{"formula": "Co₂GeF₈", "sg": "#2", "xc": "r2SCAN+U", "average Bader charge of Co [e]": 1.58, "average Bader charge of Ge [e]": 2.83, "average Bader charge of F [e]": -0.75}
{"formula": "Y4ScTe5", "sg": "I4/mmm", "xc": "r2SCAN+rVV10", "average Bader charge of Y [e]": 1.57, "average Bader charge of Sc [e]": 1.57, "average Bader charge of Te [e]": -1.57}
{"formula": "BaAu", "sg": "Pnma", "xc": "r2SCAN meta-GGA", "average Bader charge of Ba [e]": 1.20, "average Bader charge of Au [e]": -1.20}
{"formula": "Mg₃Pd₃Zn₂", "sg": "#71", "xc": "r2SCAN meta-GGA", "average Bader charge of Mg [e]": 1.58, "average Bader charge of Pd [e]": -1.51, "average Bader charge of Zn [e]": -0.09}
{"formula": "CaCo₂Zn₉", "sg": "#141", "xc": "r2SCAN meta-GGA", "average Bader charge of Ca [e]": 1.41, "average Bader charge of Co [e]": -0.29, "average Bader charge of Zn [e]": -0.09}
{"formula": "ordered KHg₀.₅Zn₀.₅F₃", "sg": "#225", "xc": "r2SCAN meta-GGA", "average Bader charge of K [e]": 0.91, "average Bader charge of Hg [e]": 1.31, "average Bader charge of Zn [e]": 1.53, "average Bader charge of F [e]": -0.78}
{"formula": "SrMgIn₂", "sg": "#62", "xc": "r2SCAN meta-GGA", "average Bader charge of Sr [e]": 1.30, "average Bader charge of Mg [e]": 1.25, "average Bader charge of In [e]": -1.27}
{"formula": "In₂SnBi₃", "sg": "#11", "xc": "r2SCAN+rVV10", "average Bader charge of In [e]": 0.20, "average Bader charge of Sn [e]": -0.08, "average Bader charge of Bi [e]": -0.11}
{"formula": "TaCl₄", "sg": "#12", "xc": "r2SCAN+rVV10", "average Bader charge of Ta [e]": 2.21, "average Bader charge of Cl [e]": -0.55}
{"formula": "ThRh2Ga", "sg": "P63/mmc", "xc": "r2SCAN meta-GGA", "average Bader charge of Th [e]": 1.75, "average Bader charge of Rh [e]": -0.98, "average Bader charge of Ga [e]": 0.21}
{"formula": "Y₄NiGe₈", "sg": "#25", "xc": "r2SCAN meta-GGA", "average Bader charge of Y [e]": 1.66, "average Bader charge of Ni [e]": -0.58, "average Bader charge of Ge [e]": -0.76}
{"formula": "Sr₄CaMg₃", "sg": "#47", "xc": "r2SCAN meta-GGA", "average Bader charge of Sr [e]": 1.08, "average Bader charge of Ca [e]": 0.06, "average Bader charge of Mg [e]": -1.46}